Crystal  System  Functional  Remark  Result
the gas-phase dissociation HfI → Hf + I  -  CCSD(T)//ωB97X-D3(BJ)  not checked against measurements; includes a large, rough spin-orbit shift; an atom's spin-orbit lowering may be too small  BDE at 0 K 3.45 eV
amorphous InGaZnO4 of low density (5.53 g/cm³)  In atom (neighbours O at 2.07, 2.07, 2.08 and 2.10 Å; nearest metal Zn at 3.09 Å; 2.3 Å from the defect) at an O vacancy holding one H (charge 0; as H on metal; the missing O was bonded to 3 In and 1 Ga; nearest metals In at 1.9 Å, Zn at 2.1 Å, In at 2.3 Å, Ga at 3.0 Å and Ga at 3.5 Å)  LAK on r2SCAN geometries  a learned potential made the glass; this form is never the stable one in HSE06  s-projected atomic spin population (PAW sphere) 0.013 electrons; l = 1 projected spin population in the atom's PAW augmentation sphere 0.003 electrons; d-projected spin population within the atomic PAW sphere 0.002 electrons